First-principles data

Q: What does DFT (r2SCAN) give for Ta4Nb3W2 intermetallic (space group C2/m)?
A: The states at the Fermi level is 1.04 per eV per atom.